gaseous AlMe(tBu), name: (tert-butyl)(methyl)aluminium by ωB97M-V//ωB97X-D3(BJ) => contribution of aluminum 3p atomic orbitals to the molecular orbital holding the excess electron in the relaxed anion 42 %, contribution of aluminum 3s atomic orbitals to the molecular orbital holding the excess electron in the relaxed anion 30 %, contribution of carbon 2p atomic orbitals to the molecular orbital holding the excess electron in the relaxed anion 12 %, contribution of hydrogen 1s atomic orbitals to the molecular orbital holding the excess electron in the relaxed anion 5 %, portion of the geometry-optimised anion's extra-electron orbital falling outside the shells occupied in the free atoms 7 %, root-mean-square orbital radius r_rms of the excess electron (relaxed anion) 2.2 angstrom
Cu in Fm-3m, cleavage through a sheet of interstitial He in the (111) plane, 4.52 He per nm² or 1 per 4 primitive cells of the plane, neutral cell, cut between atomic planes 2.06 Å apart by r²SCAN+rVV10 on r²SCAN geometries (remark: not checked against measurements; the guests' form in the crystal is probably only metastable) => change in work of separation per He solute atom vs. the undoped crystal, without surface relaxation -2.43 eV, maximum traction under rigid separation (estimated at the r2SCAN peak-traction opening) 10.1 GPa, relative change in peak traction compared with the pure crystal, estimated at the r2SCAN peak opening -57.9 %
bare W(110), reaction AlMe3 → AlMe2* + Me* (dissociative adsorption), 1.13 nm² cell by r²SCAN+rVV10 (remark: this method missed its lab check on barriers; no saddle was found; the barrier from the intact adsorbed state is unknown) => E_act, measured from the start of the reaction coordinate 0.00 eV
amorphous-phase TiO₂, one He atom, deepest energy well in a single cell, centered 2.49 Å from the closest atom of the undisturbed matrix, with a closest contact of 2.52 Å between He and O by rev-vdW-DF2 on r²SCAN+rVV10 geometries (remark: not checked against measurements; a learned potential made the glass) => solution energy (relative to the free gas, negative if bound) 0.13 eV
4H-SiC, arsenic–vacancy complex (As(Si)–V(C)), at the h site of Si and the k site of C, spin moment 0 μB in charge state +3 and 1 μB in charge state +2 by HSE06 (remark: the pair isn't bound at some charges; such values missed their lab check) => emission FWHM at 0 K for electron capture in charge state +3 0.35 eV
LiF(100) surface, reaction Li* + F* + CH3CN(g) → Li vacancy + LiF(CH3CN)(g) at a top Li atom (originally bonded to 5 F), 1.18 nm² surface cell by rev-vdW-DF2//r²SCAN+rVV10 (remark: not checked against measurements) => overall reaction energy per atom removed 2.96 eV
iPrOH adsorbed on bare RuAl(110), molecular adsorption, coverage 1.00 nm⁻² by r²SCAN+rVV10 (remark: this method missed its lab check) => adsorption energy (negative if bound) -1.01 eV
Td-TaIrTe₄, structure optimized with r2SCAN, axes chosen so that c > b > a by PBEsol (remark: without dispersion, so weakly bound layers or chains may lie too far apart; its Fermi surface is small, so slight doping could change this greatly) => ballistic conductance per unit area across the (001) plane 0.0279 ×10¹⁵ S/m², ballistic conductance per unit area across the (100) plane 0.0782 ×10¹⁵ S/m², ballistic conductance per unit area across the (010) plane 0.0220 ×10¹⁵ S/m², ballistic conductance per unit area across the (110) plane 0.0751 ×10¹⁵ S/m², ballistic conductance per unit area across the (101) plane 0.0762 ×10¹⁵ S/m², ballistic conductance per unit area across the (011) plane 0.0261 ×10¹⁵ S/m²
fcc Al(111) with one surface Al vacancy per cell, cell cross-section parallel to the surface: 111 Å² by r²SCAN + Boltzmann transport (remark: this method missed its lab check) => diffuse scattering fraction 1 - p (0 for specular scattering) 0.629, dρ/d(1/t) per surface in the thick-film limit 5.96 μΩ cm nm, diffuse electron scattering cross section per defect 16.9 Å², Δ(ρt)/n_d with n_d in nm⁻² (clean surface as reference) 1.60 μΩ cm nm
gaseous RuF⁻, anion of: ruthenium monofluoride by ωB97M-V//ωB97X-D3(BJ) => spin multiplicity of the ground state 5
bare, unpassivated (0001) surface of the α polymorph of Al₂O₃, surface Al atom (bonded to 3 O, and to C of the adsorbate; 0.4 Å above the adsorbate-free surface's top heavy atom) beside intact adsorbed ZnEt2, surface concentration Γ = 0.73 nm⁻² by HSE06 ΔSCF on r²SCAN+rVV10 geometries (remark: its lab check passed, but had no case like this; its calibration, in a metal, may not carry over; at best metastable, as a reacted form is lower) => Al 2p3/2 BE (vs. E_vac of the adsorbate-free surface, one-point calibration to experiment) 78.52 eV
amorphous In-Ga-Zn-O (In:Ga:Zn = 2:1:2), O atom (bonded to 2 In and 2 Zn; 3.01 Å from the defect) at interstitial H (charge +1; as a hydroxyl; nearest metals Zn at 2.5 Å, Zn at 2.6 Å, In at 2.8 Å, Zn at 2.9 Å and Zn at 3.0 Å) by r2SCAN (remark: not checked against measurements; a learned potential made the glass; without the cell's charged background, about 0.2 eV higher per unit of positive charge; with the core hole its sign may differ) => O 1s XPS binding energy shift (initial-state approximation) referenced to the mean of all O sites in the defect-free film 0.38 eV, initial-state contribution to the O 1s binding energy shift, referenced to the same atom with no defect present 0.09 eV
CHF₃ adsorbed on silicon (100)-(2×1) terminated with one H per dimer atom, molecular adsorption, coverage 0.85 nm⁻² by RPBE-D3//r²SCAN+rVV10 (remark: not checked against measurements) => adsorption energy (negative if bound) -0.10 eV
isolated neutral Fe–Ir atom pair, lowest electronic state found, interaction energy divided by the bare nuclear Coulomb repulsion by scalar-relativistic r²SCAN (remark: not checked against measurements; lacks spin-orbit coupling, which matters here) => screening function φ(1.6 Å) 0.000147, screening function φ(1.8 Å) -0.000125, screening function φ(2 Å) -0.000229
interstitial H in amorphous InGaZnO₄ (cooling rate of 3 × 10¹² K/s) by HSE06 (relaxed in HSE06) (remark: a learned potential made the glass; the activation energy is too high, to judge by measurements) => standard deviation across samples of the long-range diffusion barrier starting from the lowest-energy site, charge +1 0.17 eV
gaseous RhCl2(NH2), name: amidodichlororhodium by B2GP-PLYP-D3(BJ)//ωB97X-D3(BJ) (remark: not checked against measurements) => E(neutral) − E(anion) at the anion's equilibrium geometry 3.40 eV